Simulation summary

| formula | space group | system | theory | remark | result |
|---|---|---|---|---|---|
| α-quartz GeO2 | P3121 | Al on Ge's site next to F on O's site, charge -1, spin 1/2, about C1 symmetry, nucleus: O with 1 Ge at 1.71 Å and 1 Al at 1.74 Å, 3.23 Å from the atom with the most spin | r2SCAN on HSE06 geometries | this charge is never the stable one; in a test radical the isotropic part was over 25% off the all-electron value | ¹⁷O hyperfine coupling (Axx + Ayy + Azz)/3 -25.9 MHz; ¹⁷O dipolar hyperfine coupling T (A∥ = a_iso + 2T) -1.12 MHz |
| a-SiOCN containing 11 at.% H (Si40O40N18C10H14 cell) | - | reaction Si-O + H2S → Si-SH + H-O of one molecule with one Si-O bond, at one 1.68 Å bond picked for a low product, with the attacked Si bonded to 2 O, 1 N and 1 C, and the leaving O to 2 Si at an angle of 153° to the bond | transition-state theory on r2SCAN+rVV10 | not checked against measurements; the glass is a bond-switching model; no tunnelling or back reaction | log10(A/s⁻¹) at 25 °C (ZPE term included in A) 11.8; log₁₀ of the elementary-step rate constant in s⁻¹ once the molecule has reached the bond, at 400 °C -4.1; log10 of the rate in s⁻¹, normalized per bond, at the equilibrium gas loading for 1 bar and 400 °C -6.3; log10(A/s⁻¹) at 400 °C (ZPE term included in A) 11.5; log₁₀ of the elementary-step rate constant in s⁻¹ once the molecule has reached the bond, at 900 °C 2.5; log10 of the rate in s⁻¹, normalized per bond, at the equilibrium gas loading for 1 bar and 900 °C -1.3 |
| aqueous ligand substitution [WO(OH)3(H2O)2] + H3PO4 → [WO(H2PO4)(OH)2(H2O)2] + H2O | - | ligand, in any protonation state: phosphate | LC-ωPBE-D3(BJ)/SMD//B3LYP-D4 with no outer waters | not checked against measurements, and ωB97M-V/SMD's mean absolute error on binding constants is 9.3 log units | log_10 K (25 °C) 7.6 |
| tetragonal SrTiO3 | I4/mcm | Pd on Ti's site, charge -2, spin 1, about Ci symmetry, nucleus: Ti with 6 O at 1.80 to 2.02 Å, 3.9 Å from the atom with the most spin, mean of 4 alike | r2SCAN on HSE06 geometries | not checked against measurements; some of the distortion may be the host's own | CQ(⁴⁷Ti) -27.5 MHz |
| the reactant complex of the gas-phase abstraction Mo((CH3)3CN)2Cl2 + CH3 → Mo((CH3)3CN)2Cl + CH3Cl | - | doublet | ωB97X-D3(BJ) | - | interatomic distance R(Mo-Cl) for the bond cleaved during the reaction 2.31 Å; bond order (Mayer) of the Mo–Cl bond broken on going from reactants to products 0.94; r_C–Cl (bond formed during the reaction) 3.24 Å; bond order (Mayer) of the C–Cl bond formed on going from reactants to products 0.00 |
| the reaction Si2Cl6* → SiCl2SiCl3* + Cl* on Si-terminated C54-TiSi2(111) precovered with 13.2 F per nm² | - | 1.36 nm² cell | harmonic transition-state theory on r2SCAN+rVV10//rev-vdW-DF2 | the same calculation in rev-vdW-DF2 missed its lab check on clean surfaces' barriers; the layer has a lower arrangement that the search missed; the surface itself rearranges; counts from the reactant's rearranged layer; the top may be too high, as its layer is in a higher form than the reactant's; the search may have missed a lower arrangement of the layer; may include a further rebuilding of the surface; the layer is metastable; the barrier may be too low, as DFT didn't follow the whole path; may be too fast, as any rise to the separated fragments isn't counted | log₁₀ of the reaction probability per gas-surface collision at 300 °C, without blocking by the layer -11.5 |
| amorphous In-Ga-Zn-O (In:Ga:Zn = 10:1:1) | - | O atom (bonded to 4 In; 3.04 Å from the defect) at an O vacancy with one H 2.5 Å away (charge -1; as H on metal; the missing O was bonded to 2 In and 1 Ga; the metals nearest to the vacant site are In at 1.4 Å, Ga at 1.6 Å, In at 2.2 Å, In at 3.2 Å and In at 3.5 Å) | r2SCAN | not checked against measurements; a learned potential made the glass; metals trap two of the electrons, and in HSE06 such forms are almost never as stable as charge +1; without the cell's charged background, about 0.2 eV higher per unit of positive charge; with the core hole its sign may differ | ΔEB(O 1s, initial state) with respect to the pristine-film O average 0.55 eV; initial-state O 1s core-level binding energy shift relative to the same atom in the defect-free structure 0.14 eV |
| amorphous In-Ga-Zn-O (In:Ga:Zn = 2:1:2) | - | Zn atom (neighbours O at 1.96, 1.98, 2.09, 2.13 and 2.17 Å; nearest metal In at 2.85 Å), quenched, defect-free, sample ID 7 | r2SCAN | not checked against measurements; a learned potential made the glass | ΔEB(Zn 1s, initial state) with respect to the pristine-film Zn average -0.29 eV |
| amorphous In-Ga-Zn-O (In:Ga:Zn = 5:1:3) | - | O atom (bonded to 4 In; 3.62 Å from the defect) at an O vacancy holding one H (charge +1; as H on metal; the missing O was bonded to 2 In and 2 Zn; nearest metals In at 1.9 Å, Zn at 2.0 Å, Zn at 2.4 Å, In at 2.6 Å and Ga at 3.5 Å) | LAK on r2SCAN geometries | such values missed their lab check; a learned potential made the glass | ¹⁷O quadrupole coupling C_Q (eQV_zz/h) 3.26 MHz |
| H at an interstitial site in amorphous In-W oxide (In:W = 5:1 at. ratio) | - | 165-atom supercell, sample 5 | HSE06 (relaxed in HSE06) + transition-state theory with r2SCAN prefactors | a learned potential made the glass; the activation energy is too high, to judge by measurements on In-Ga-Zn oxides | log₁₀(D / cm² s⁻¹) in charge state +1 at 100 °C -15.1; log₁₀(D / cm² s⁻¹) in charge state +1 at 200 °C -12.3; log₁₀(D / cm² s⁻¹) in charge state +1 at 300 °C -10.4; log₁₀(D / cm² s⁻¹) in charge state +1 at 400 °C -9.1 |
| Ba-W co-doped m-ZrO2 (P21/c), 3.12 cat% Ba and 3.12 cat% W | - | no applied stress, one SQS realization with cell contents Zr30BaWO64 | HSE06 on r2SCAN+rVV10 geometries | not checked against measurements | energy relative to the polar orthorhombic Pca2_1 phase -44.5 meV per formula unit |
| Mo(110)(2×1)-O at half-monolayer coverage, threefold-hollow sites | - | one impact of a neutral 15 eV Ar atom, incident normal to the surface, aimed at a point 0.1 Å from the highest Mo atom, on a line 1.77 Å from O 1.1 Å above the top and 1.78 Å from O 1.1 Å above the top, slab at 0 K, depths below the host's highest atom, with negative values above it | r2SCAN molecular dynamics | one trajectory, not a mean | change in potential energy ΔU at t = 1.3 fs -0.03 eV; change in potential energy ΔU at t = 8.9 fs 0.02 eV; change in potential energy ΔU at t = 16.6 fs 0.61 eV; change in potential energy ΔU at t = 24.7 fs 2.88 eV; change in potential energy ΔU at t = 36.3 fs 10.48 eV; change in potential energy ΔU at t = 51.4 fs 3.93 eV |
| (11-20) face of alpha-AlF3 | - | ligand transfer F* + Hacac → acac* + HF, which hands acac to a top Al atom (originally bonded to 5 F), 1.39 nm² supercell | r2SCAN+rVV10 | this method missed its lab check on barriers; a lower path may exist; the saddle may be that of another motion | activation energy from the adsorbed state 0.90 eV; ETS relative to the separated reactants -1.58 eV; energy barrier of the back reaction from the adsorbed products 0.95 eV |
| amorphous Si2N2O with 1.7 NH2, 3.4 OH and 3.4 NH per nm² | - | etch step (*O)SiF3 + HCl(g) → *OH + SiClF3(g) (HCl breaking the last Si-O back bond; once the site has reacted with 2 HF; the site also has a dative bond to *NH2), at the Si that starts bonded to F at 1.64, F at 1.64, F at 1.67, N at 1.75 and O at 1.77 Å, whose 1.77 Å bond breaks, 1.18 nm² cell | HSE06-D3(BJ)//r2SCAN+rVV10 | not checked against measurements; a proton is already shared or passed in the adsorbed state; one patch of a glass that a learned potential made; one site of one small amorphous model; other bonds change too; the reference surface relaxed to a lower form; the surface is metastable, as it has a lower form | reactant adsorption energy (negative if bound) -0.66 eV |
| Si-Si + N complex at a regular bond near the Si4O5N2/Si(001) interface | - | d_int = 0.1 Å (in a-Si4O5N2, from interface #2) | HSE06 | one site in one model; the defect moves or rebonds away from this site | net magnetic moment (spin only) in charge state -1 0.00 μB; shortest interatomic distance from the N atom to a bonded neighbour, Si, charge state -1 1.719 Å; partial charge of the nitrogen atom from intrinsic atomic orbitals, charge state -1 -1.08 e |
| a-InGaZnO (In:Ga:Zn = 4:1:1) with one O atom replaced by F | - | at an O site with original In–O bond lengths of 2.08, 2.12 and 2.13 Å | HSE06 | a learned potential made the glass; not checked against measurements; one site in one model; includes a lasting rearrangement of the glass | Fermi level, counted upwards from the conduction band minimum, at which the ion takes two electrons and parts into a neutral O vacancy and a distant ion (charge +1) 0.81 eV |
| (101) surface of α-cristobalite SiO2 with 4.9 Q³ silanols/nm² | - | band of the O-H stretch of hydrogen-bonded OH bonded to Hf and Si (one mode per cell) at the reacting site before the step O-HfCl3* + HCOOH → O-HfCl2(O2CH)* + HCl (earlier: HfCl4 binds at O-H and loses Cl as HCl), 1.6 nm² surface cell | r2SCAN+rVV10 | such values missed their lab check in r2SCAN+rVV10 | harmonic frequency 3537 cm⁻¹; ω_harm (D in place of H) 2576 cm⁻¹ |
| initially bare diamond(100), with symmetric dimers (2×1), then modified (added F: 4.0 per nm²) | - | recoil ejection of F from the surface, single trajectory, topmost F bonded to 1 surface C atom and given 5.59 eV of kinetic energy along the outward normal, 1.01 nm² supercell, T = 0 K | r2SCAN molecular dynamics | - | normal translational energy En of F at time 7.6 fs 3.80 eV; normal translational energy En of F at time 17.61 fs 1.85 eV; normal translational energy En of F at time 31.84 fs 0.93 eV; normal translational energy En of F at time 50.04 fs 0.62 eV |
| 2H-molybdenum(IV) telluride | #194 | B_Mo center | G₀W₀@r2SCAN + r2SCAN+rVV10 relaxation energies | a charge may not be stable; not converged with the cell's size; not checked against measurements | (+/0) level relative to the valence band maximum -0.03 eV |
| monoclinic hafnium(IV) oxide | - | v_O–Ca_Hf center, charge -1, spin 1/2, on the O site with 3 Hf at a mean 2.08 Å, about C1 symmetry, nucleus: O with 3 Hf at 2.09 to 2.22 Å and 1 Ca at 2.33 Å, 4.52 Å from the atom with the most spin | HSE06 | - | p-projected spin magnetization within the atom's PAW sphere 0.011 electrons |
| InAs(111)B-2×2 free of foreign adsorbates | - | reaction Ga(C2H5)3(g) → Ga(C2H5)2* + C2H5* (dissociative adsorption) at two atoms of one trimer (bare As and bare As), 1.92 nm² supercell | HSE06-D3(BJ)//r2SCAN+rVV10 | not checked against measurements; other bonds change too | energy change on going from the separated reactants to the product -0.42 eV |
| [CH3][N]1[SiH]2[N]([CH3])[C]12[CH3] adsorbed on Ni(111) | - | - | r2SCAN+rVV10//rev-vdW-DF2 | the same calculation in rev-vdW-DF2 missed its lab check; some starts fell apart, so it may be short-lived | adsorption energy (negative values indicate binding) -3.90 eV; ΔEf [CH4(g)/NH3(g)/SiH4(g)/H2(g) reference] 2.31 eV |
| H-saturated Si(110) (one H bonded to each top Si atom) after 9.6 H per nm² has been adsorbed | - | reaction 1/2 H2(g) → H(surface), 1.25 nm² supercell | r2SCAN+rVV10 | this method missed its lab check on metals; a rebuilt layer, which a real surface needn't reach | average reaction energy from zero to this coverage 0.05 eV; avg. reaction energy, initial coverage 6.4 nm⁻², final coverage as stated 0.02 eV |
| amorphous indium gallium oxide with an atomic In:Ga ratio of 2:1 | - | In atom (bonded to 5 O; to 6 O without the defect; 2.77 Å from the defect) at interstitial H (charge +1; as a hydroxyl; nearest metals In at 2.3 Å, In at 2.5 Å, In at 2.8 Å, In at 2.8 Å and In at 2.8 Å) | LAK on r2SCAN geometries | such values missed their lab check, which had only other elements; a learned potential made the glass | ¹¹⁵In NMR quadrupolar coupling parameter C_Q -284 MHz |